DFT results

compound & space group & system & method & remark & result \\
\hline
monoclinic PtTe$_2$ & C2/m & - & r2SCAN+D3(BJ) & - & electronic density of states near the Fermi level (within about 0.2 eV) 0.244 states/eV per atom; average band velocity magnitude at E$_F$ 5.317 10⁵ m/s \\
Ba2Au4Sn3Sb & C222 & Cs substituting for Ba, 1 in 6 & SG4 & doubtful: it includes the strain energy of another functional's geometry & energy of substitution 2.1 eV \\
rhombohedral BaMgAgGa & R3m & neutral magnesium on the barium site, cell size N$_{atoms}$ = 32 & PBEsol & - & electronic density of states near the Fermi level (within about 0.4 eV) 0.562 states/eV per atom \\
tetragonal ordered RbMg$_{0.5}$Zn$_{0.5}$F$_3$ & P4/mmm & neutral rubidium vacancy, 30-atom supercell, referenced to the pure elements & LDA & doubtful: it includes the strain energy of another functional's geometry & E$_f$ 6.9 eV \\
tetragonal Mg$_3$CoAu$_2$ & P4/mmm & - & SevenNet-l3i5 (machine-learned potential) & doubtful: it relaxed to a cell whose proportions differ from the given one's by over 8% & mean atomic volume 17 Å^3/atom \\
cubic CaPtPdIn(110) slab & F$\bar{4}$3m & 7.1 Å slab & PBEsol & - & computed band gap 0.0 eV \\
Li2SnO3 & Cmc21 & (100) surface, 10.1 Å film & r2SCAN+rVV10 & doubtful: it includes the strain energy of another functional's geometry & surface energy σ 0.8 J m-2 \\
orthorhombic Ca$_3$Zn$_4$(010) slab & Immm & 8.8 Å slab & HSE06 & - & workfunction 3.1 eV \\
orthorhombic La$_2$Cu$_2$O$_5$ & Pbam & gadolinium substituting for lanthanum, on 1 of 8 sublattice sites & PBEsol & - & electronic density of states near the Fermi level (within about 0.4 eV) 0.252 states/eV per atom; spin polarisation near the Fermi level 1.06 %; highest spin moment of any atom 6.786 μ_B \\
YSc5Rh3Pd3 & Imm2 & - & PBEsol & - & longitudinal sound velocity v$_l$ (polycrystalline) 4.904 km s⁻¹; shear sound speed (polycrystalline) 2.222 km s⁻¹; Θ$_D$ (elastic) 288.1 K \\
La2Cu3ZnAl4 & P-4m2 & neutral Al-on-La antisite, 30-atom cell, from the pure elements & rMS-RPBEl & doubtful: it includes the strain energy of another functional's geometry & E$_f$ 3.1 eV \\
tetragonal TiNb$_2$Ga$_4$ & I4/mmm & - & HSE06 & - & computed band gap 0.0 eV \\